DFT results

interstitial O in the near-interface region of the Al2SiO5/GaN(0001) system, interface 2: N-polar GaN (000-1) vs. amorphous Al2SiO5, site 4.6 Å inside the Al2SiO5, bonded to 2 Al + 1 O when charged 0, to 2 Al when charged -2
functional: HISS
remark: one site in one model; a metastable level in HSE06; includes a wider rearrangement of the stack; the defect moves or rebonds away from this site; its depth differs with its charge; the same calculation in HSE06 missed its lab check
transition level above valence band of GaN (-1/-2): 1.37 eV

interstitial H in the near-interface region of the SiO2/GaN(1-100) system, host a-SiO2, depth from interface 1: 2.1 Å, bonded neighbors: 1 O at q = +1, 1 Ga at q = -1
functional: hybrid DFT (HSE06)
remark: one site in one model; one charge is only metastable; the H stays a proton, with its electrons on the stack's own atoms; this method missed its lab check
transition level above valence band of GaN (+1/0): 3.54 eV
transition level below conduction band of GaN (+1/0): -0.33 eV
transition level above valence band of amorphous SiO2 (+1/0): 4.50 eV
transition level below conduction band of amorphous SiO2 (+1/0): 2.97 eV

O vacancy close to the GaN(0001)/HfO2 interface, a-HfO2/GaN(000-1) N-face, interface 2, 4.7 Å into the a-HfO2, site bonded to 3 Hf
functional: hybrid DFT (HSE06)
remark: one site in one model; one charge is only metastable; the glass itself may hold the carrier; not converged with the cell's size; a lower structure may be missing; this method missed its lab check
transition level above valence band of GaN (+2/+1): 3.78 eV
transition level below conduction band of GaN (+2/+1): -0.57 eV
transition level above valence band of amorphous HfO2 (+2/+1): 4.70 eV
transition level below conduction band of amorphous HfO2 (+2/+1): 0.86 eV
transition level above valence band of GaN (+2/0): 3.51 eV
transition level below conduction band of GaN (+2/0): -0.30 eV

Ga_Si near the Si3N4/GaN polar-face interfaces, a-Si3N4/GaN(0001) Ga-face, interface 1, 4.0 Å into the a-Si3N4, site bonded to 4 N
functional: TASK
remark: one site in one model; one charge is only metastable; the glass itself may hold the carrier; its rebonding leaves an atom further out short of a bond; involves a charge at which the stack's own anions bond to each other; the same calculation in HSE06 missed its lab check
transition level above valence band of GaN (+1/0): 0.18 eV
transition level above valence band of GaN (+1/-1): 0.28 eV

V_N + H near the Al2O3/GaN(0001) interface, depth 1.5 Å in the GaN, Ga-polar (0001) face against Al2O3, interface 1
functional: hybrid DFT (HSE06)
remark: one site in one model; a metastable level; the passivant doesn't stay bonded at the defect; includes a wider rearrangement of the stack; its depth differs with its charge; this method missed its lab check
transition level above valence band of GaN (+4/+3): 2.55 eV
transition level above valence band of GaN (+3/+2): 0.40 eV

a Ga vacancy near the interface of pseudomorphic Al0.25Ga0.75N on GaN(0001), 3.6 Å into the GaN from interface 1, the Ga face, (0001), of GaN against Al0.25Ga0.75N, at a site bonded to 4 N
functional: hybrid DFT (HSE06)
remark: one site in one model; the defect moves or rebonds away from this site; includes a wider rearrangement of the stack; this method missed its lab check
transition level above valence band of GaN (+4/+3): 0.15 eV
transition level below conduction band of GaN (+4/+3): 3.06 eV
transition level above valence band of Al0.25Ga0.75N (+4/+3): 0.40 eV
transition level below conduction band of Al0.25Ga0.75N (+4/+3): 3.32 eV

an N vacancy near the interface of pseudomorphic Al0.5Ga0.5N on GaN(0001), 3.6 Å into the GaN from interface 2, the N face, (000-1), of GaN against Al0.5Ga0.5N, at a site bonded to 4 Ga
functional: DFT (r2SCAN)
remark: one site in one model; one charge is only metastable; the same calculation in HSE06 missed its lab check
transition level above valence band of GaN (+3/+2): -0.05 eV
transition level above valence band of GaN (+3/+1): -0.08 eV
transition level above valence band of GaN (+2/+1): -0.11 eV
transition level above valence band of GaN (+1/0): 2.44 eV
transition level above valence band of GaN (0/-1): 2.60 eV